Simulation summary

Task: estimate the PBEsol result for Ca substituting for Ba in BaTaO3 (space group Pm-3m) (1 in 8) (remark: doubtful).
Answer: DOS within ~0.4 eV of EF 0.258 states/eV per atom

Q: What does PBE give for a substitutional N impurity at the C site (N(C)) (site 2 of 3) in Ti8C5 (space group R-3m) (1 in 10)?
A: The DOS within ~0.4 eV of EF is 0.491 states/eV per atom.

Q: What does optB86b-vdW give for the neutral Mo self-interstitial (Mo(i)) in WMo3S8 (space group Pmm2) (24-atom cell, from the pure elements) (remark: doubtful: it includes the strain energy of another functional's geometry)?
A: The E_form is 2.5 eV.

Task: estimate the PBEsol result for TlMgCl3 (thallium magnesium trichloride) (space group P63/mmc).
Answer: hole conductivity effective mass (directional harmonic mean) 1.661 m_0

Q: What does PBE+D3(BJ) give for a 2D sheet of Sb2OTe2 (space group C2/m) (1 layer)?
A: The cleaving energy is 0.6 J m-2.

Task: estimate the PET-OMAD-S (machine-learned potential) result for ZrTiSi2(100) surface (space group Pmn21) (9.2 Å film).
Answer: surface energy 2.0 J m-2

Q: What does HSE03 give for a 2D sheet of CdCl2-type cobalt dichloride (5 layers)?
A: The total magnetic moment per atom is 1.0 Bohr magnetons per atom.

Q: What does LDA (VWN) give for YAgPb (space group P-62m) (remark: doubtful: the average over energy may be far from the value at the Fermi level itself, and can even change the other way)?
A: The DOS within ~0.4 eV of EF is 0.251 states/eV per atom.

Q: What does PBE give for Zr2N (space group P42/mnm)?
A: The DOS within ~0.4 eV of EF is 0.510 states/eV per atom.

Task: estimate the optB88-vdW result for the (11-20) surface of ZrSiC2 (space group P63mc) (8.3 Å film).
Answer: ionization potential (IP) 3.6 eV

Q: What does PBE give for a 2D sheet of La2N2IBr (remark: doubtful)?
A: The ionization potential (IP) is 5.1 eV.

Task: estimate the r2SCAN result for a substitutional Mn impurity at the Li site (Mn(Li)) in LiSr3SbO6 (space group R-3c) (1 in 4) (remark: doubtful: the moment doesn't fit the electron count, so bands are partly filled on this k-mesh).
Answer: total magnetization of the cell 4.519 Bohr magnetons and largest atomic spin magnetic moment 4.077 Bohr magnetons